Computed values

Q: What does r2SCAN+rVV10 give for RbPaF6 (space group Cmme)?
A: The average volume of rubidium atoms by Bader partitioning is 25.5 Å3, the average volume of protactinium atoms by Bader partitioning is 14.7 Å3 and the average volume of fluorine atoms by Bader partitioning is 15.5 Å3.

Q: What does r2SCAN+rVV10 give for TlBrF (space group Pm)?
A: The average volume of thallium atoms by Bader partitioning is 23.8 Å3, the average volume of bromine atoms by Bader partitioning is 34.0 Å3 and the average volume of fluorine atoms by Bader partitioning is 15.4 Å3.

Task: estimate the DFT (r2SCAN) result for HoGaO3 (space group Pnma).
Answer: average volume of holmium atoms by Bader partitioning 12.4 Å3, average volume of gallium atoms by Bader partitioning 6.8 Å3 and average volume of oxygen atoms by Bader partitioning 11.7 Å3

Q: What does r2SCAN+rVV10 give for C15H9BrN2O (space group P-1)?
A: The average volume of carbon atoms by Bader partitioning is 10.1 Å3, the average volume of hydrogen atoms by Bader partitioning is 6.1 Å3, the average volume of oxygen atoms by Bader partitioning is 18.9 Å3, the average volume of nitrogen atoms by Bader partitioning is 19.7 Å3 and the average volume of bromine atoms by Bader partitioning is 34.3 Å3.

Q: What does DFT (r2SCAN) give for MgGeIrO6 (space group P-31c)?
A: The average volume of magnesium atoms by Bader partitioning is 5.0 Å3, the average volume of germanium atoms by Bader partitioning is 6.0 Å3, the average volume of iridium atoms by Bader partitioning is 10.6 Å3 and the average volume of oxygen atoms by Bader partitioning is 12.3 Å3.

Task: estimate the DFT (r2SCAN) result for Nb2RhTe4 (space group C2/m).
Answer: average volume of rhodium atoms by Bader partitioning 17.9 Å3, average volume of niobium atoms by Bader partitioning 16.0 Å3 and average volume of tellurium atoms by Bader partitioning 28.4 Å3

Q: What does DFT (r2SCAN) give for Sc2IrAuC (space group P4/mmm)?
A: The average volume of scandium atoms by Bader partitioning is 10.4 Å3, the average volume of iridium atoms by Bader partitioning is 21.6 Å3, the average volume of gold atoms by Bader partitioning is 27.8 Å3 and the average volume of carbon atoms by Bader partitioning is 11.2 Å3.

Q: What does r2SCAN+U give for K3U2NpO9 (space group P-3m1)?
A: The average volume of potassium atoms by Bader partitioning is 18.4 Å3, the average volume of uranium atoms by Bader partitioning is 15.3 Å3, the average volume of neptunium atoms by Bader partitioning is 15.0 Å3 and the average volume of oxygen atoms by Bader partitioning is 15.3 Å3.

Q: What does r2SCAN+rVV10 give for Pb4SeS3 (space group R-3m)?
A: The average volume of lead atoms by Bader partitioning is 24.7 Å3, the average volume of selenium atoms by Bader partitioning is 31.6 Å3 and the average volume of sulfur atoms by Bader partitioning is 28.3 Å3.

Q: What does DFT (r2SCAN) give for ZrAgAu (space group Imm2)?
A: The average volume of zirconium atoms by Bader partitioning is 14.5 Å3, the average volume of silver atoms by Bader partitioning is 18.9 Å3 and the average volume of gold atoms by Bader partitioning is 22.6 Å3.

Task: estimate the DFT (r2SCAN) result for Fe3GeN (space group P-4m2).
Answer: average volume of iron atoms by Bader partitioning 10.5 Å3, average volume of germanium atoms by Bader partitioning 16.8 Å3 and average volume of nitrogen atoms by Bader partitioning 9.0 Å3

Task: estimate the r2SCAN+rVV10 result for GdYI6 (space group C2).
Answer: average volume of gadolinium atoms by Bader partitioning 18.1 Å3, average volume of yttrium atoms by Bader partitioning 15.8 Å3 and average volume of iodine atoms by Bader partitioning 51.0 Å3

Task: estimate the DFT (r2SCAN) result for NbMnB2 (space group Pnma).
Answer: average volume of niobium atoms by Bader partitioning 12.0 Å3, average volume of manganese atoms by Bader partitioning 9.8 Å3 and average volume of boron atoms by Bader partitioning 8.8 Å3

Q: What does DFT (r2SCAN) give for Ca2Cu2As3 (space group Cmcm)?
A: The average volume of calcium atoms by Bader partitioning is 13.8 Å3, the average volume of copper atoms by Bader partitioning is 14.2 Å3 and the average volume of arsenic atoms by Bader partitioning is 27.7 Å3.

Task: estimate the DFT (r2SCAN) result for Cr5Rh6Al (space group Immm).
Answer: average volume of chromium atoms by Bader partitioning 10.3 Å3, average volume of rhodium atoms by Bader partitioning 17.7 Å3 and average volume of aluminum atoms by Bader partitioning 5.2 Å3

Task: estimate the r2SCAN+rVV10 result for C14H12N2O (space group P-1).
Answer: average volume of carbon atoms by Bader partitioning 9.9 Å3, average volume of hydrogen atoms by Bader partitioning 6.2 Å3, average volume of oxygen atoms by Bader partitioning 17.6 Å3 and average volume of nitrogen atoms by Bader partitioning 17.6 Å3

Task: estimate the DFT (r2SCAN) result for ZrCu4Ag (space group F-43m).
Answer: average volume of zirconium atoms by Bader partitioning 13.8 Å3, average volume of copper atoms by Bader partitioning 12.9 Å3 and average volume of silver atoms by Bader partitioning 17.9 Å3

Task: estimate the DFT (r2SCAN) result for Ca3Rh2Au (space group P4/mmm).
Answer: average volume of rhodium atoms by Bader partitioning 27.8 Å3, average volume of gold atoms by Bader partitioning 30.4 Å3 and average volume of calcium atoms by Bader partitioning 13.0 Å3

Q: What does DFT (r2SCAN) give for Mg2CoSi2 (space group C2/m)?
A: The average volume of magnesium atoms by Bader partitioning is 6.1 Å3, the average volume of cobalt atoms by Bader partitioning is 17.3 Å3 and the average volume of silicon atoms by Bader partitioning is 24.1 Å3.

Q: What does DFT (r2SCAN) give for cubic Laves phase TiCo2?
A: The average volume of titanium atoms by Bader partitioning is 10.3 Å3 and the average volume of cobalt atoms by Bader partitioning is 13.5 Å3.

Task: estimate the DFT (r2SCAN) result for Ba4SrIn (space group P4/mmm).
Answer: average volume of barium atoms by Bader partitioning 53.0 Å3, average volume of strontium atoms by Bader partitioning 69.5 Å3 and average volume of indium atoms by Bader partitioning 55.2 Å3

Q: What does r2SCAN+U give for Tutton salt Cs2Mn(SO4)2·6H2O?
A: The average volume of cesium atoms by Bader partitioning is 36.8 Å3, the average volume of manganese atoms by Bader partitioning is 10.3 Å3, the average volume of hydrogen atoms by Bader partitioning is 1.7 Å3, the average volume of sulfur atoms by Bader partitioning is 3.6 Å3 and the average volume of oxygen atoms by Bader partitioning is 18.2 Å3.

Task: estimate the r2SCAN+rVV10 result for CaI2·8H2O (space group P-1).
Answer: average volume of calcium atoms by Bader partitioning 11.7 Å3, average volume of oxygen atoms by Bader partitioning 17.7 Å3, average volume of hydrogen atoms by Bader partitioning 2.4 Å3 and average volume of iodine atoms by Bader partitioning 52.1 Å3

Task: estimate the r2SCAN+rVV10 result for TlInGe2Br8 (space group P-1).
Answer: average volume of thallium atoms by Bader partitioning 32.4 Å3, average volume of indium atoms by Bader partitioning 15.5 Å3, average volume of germanium atoms by Bader partitioning 22.4 Å3 and average volume of bromine atoms by Bader partitioning 35.8 Å3